DFT results

We ran r2SCAN on LiUCo2B8 (Pmc2_1) and found that its formation enthalpy is -0.3 eV/atom.
When In2Ga4O9 (P6_3/mcm) (temperature: 300) is calculated with r2SCAN, the r2SCAN Boltzmann-transport lattice thermal conductivity κl along the best-conducting direction at 300 K is 10.95 W m-1 K-1, the mean κ_lat at 300 K with no phonon–isotope scattering (r2SCAN phonon BTE) is 11.07 W m-1 K-1, the proportion of heat-carrying phonon scattering due to four-phonon interactions in an r2SCAN BTE calculation at 300 K is 3.5 %, the phonon mean free path at 50% cumulative lattice thermal conductivity at 300 K (BTE, r2SCAN) is 64.4 nm, the a-axis lattice thermal conductivity at 300 K (r2SCAN, phonon BTE) is 10.95 W m-1 K-1 and the BTE-calculated b-direction phonon thermal conductivity κph at 300 K in r2SCAN is 10.95 W m-1 K-1.
We ran r2SCAN on Ir2HgZnIn4 (P4_2/m) (temperature: 300) and found that its c-axis lattice thermal conductivity at 300 K from the Boltzmann transport equation with r2SCAN is 1.92 W m-1 K-1.
We ran r2SCAN on Ag2MgGeTe4 (Pmn2_1) and found that its ρ_calc is 5.35 g/cm³, its energy relative to the most stable decomposition products is 7 meV atom⁻¹ and its cohesive energy of the solid is 2.88 eV/atom.
We ran r2SCAN+rVV10 on BiSbSe4 (C2/m) and found that its shear modulus G is 12 GPa and its Young's modulus of elasticity is 32 GPa.
When Dy6H8S5 (R-3m) is calculated with r2SCAN+rVV10, the mean atomic volume is 14 Å³ per atom.
We ran PBEsol on NbCoB4 (Cmmm) and found that its mean atomic volume is 8 Å³ per atom.
When Y4Te2Se3 (P-3m1) is calculated with vdW-DF3-opt2, the formation enthalpy is -1.7 eV/atom.
When InSb2Se4Cl (C2/m) is calculated with r2SCAN, the magnetic moment per atom is 0.0 Bohr magnetons per atom.
We ran r2SCAN on AgHgZn2 (Cmcm) and found that its ρ_calc is 10.83 g/cm³, its cohesive energy of the solid is 1.51 eV/atom and its density of states at the Fermi energy is 0.221 per eV per atom.
We ran r2SCAN on the (112) surface of Dy5Ga2Sn9 (Immm) (remark: perhaps lowered by a distortion) and found that its surface energy γ is 0.8 J/m^2.
We ran HSE06 on MnTiO4 (Cmmm) and found that its theoretical bandgap is 1.7 eV.
When La2TiVO6 (P2_1/c) is calculated with r2SCAN+U, the ρ_calc is 6.32 g/cm³ and the energy relative to the most stable decomposition products is -33 meV atom⁻¹.
When BaSr3In6Ga2Ge15 (R3) is calculated with r2SCAN, the mean atomic volume is 26 Å³ per atom.
We ran r2SCAN+rVV10 on HgZn2Se3 (Imm2) and found that its bulk modulus K is 63 GPa.
When Al4Si3O12 (I-42d) (temperature: 300) is calculated with Boltzmann equation in the hybrid HSE06, the mean phonon thermal conductivity at 300 K from Boltzmann transport with the HSE06 hybrid functional is 20.66 W m-1 K-1, the lowest directional lattice thermal conductivity at 300 K from the Boltzmann transport equation with HSE06 is 15.68 W m-1 K-1, the max-to-min anisotropy ratio of the phonon thermal conductivity at 300 K from HSE06 BTE calculations is 1.48, the HSE06 mean relative line width of the phonon modes at 300 K from the Peierls-Boltzmann equation is 0.67 % and the fractional contribution of the wave-like channel to κph at T = 300 K (BTE, HSE06 force constants) is 4.85 %.
We ran r2SCAN+rVV10, from the optical spectrum on KB4N4 (P-6m2) and found that its plasma frequency of the conduction electrons is 2.58 eV.
When ScZr3Be2B6 (P6/mmm) (spin-orbit: if heavy) is calculated with r2SCAN, the r2SCAN square-wire resistivity ρ (w = 8 nm, T = 300 K, any SOC correction included) is 27.4 micro-ohm cm.
In the lab, GaN (P63mc) shows a shear modulus of 120 GPa (isotropic average) and a Young's modulus of 294 GPa. We ran r2SCAN on gallium mononitride (GaN) (Pm-3n) and found that its shear modulus G is 70 GPa and its Young's modulus of elasticity is 182 GPa.
We ran r2SCAN on Ta2MoTcNi2B4 (Pmm2) and found that its magnetic moment per atom is 0.0 Bohr magnetons per atom.
When Ba9Zr8SnO27 (P-31m) is calculated with r2SCAN, of the electrons alone, at long wavelengths, the optical birefringence is 0.001 and the RI is 2.107.
When AgBiSnS3 (P3m1) is calculated with r2SCAN+rVV10, the theoretical bandgap is 0.5 eV.
When HgZnTe2 (R3m) is calculated with HSE06, the mean atomic volume is 32 Å³ per atom.
We ran r2SCAN on AgPd4O5 (P4_2/m) and found that its bulk modulus K is 157 GPa.